- NaPb (No. 123): MACE-MPA-0 (machine-learned potential) formation energy per atom -0.14 eV per atom [experiment: NaPb (I41/acd): formation enthalpy = -11 kcal/mol (298 K)]
- CoCuTe4 (No. 14): vdW-DF (remark: doubtful: it includes the strain energy of another functional's geometry) formation energy per atom 0.18 eV per atom
- Zr2TiSnS5Se3, sheet: r²SCAN (remark: doubtful: it includes the strain energy of another functional's geometry) formation energy per atom -1.28 eV per atom
- BiSb3Se4Te2 (No. 6), atomically thin sheet, 1 layer: PBE+D3(BJ) formation energy per atom -0.15 eV per atom